According to r2SCAN+rVV10, triclinic C$_{16}$H$_{16}$N$_{2}$O$_{4}$ (P$\bar{1}$) has a bandgap pressure coefficient α$_{P}$ of -118 meV/GPa, a calculated band-gap deformation potential dE_g/d ln V of 1.56 eV, a calculated logarithmic volume derivative of the minimum direct bandgap of 0.95 eV and a B of 13.3 GPa.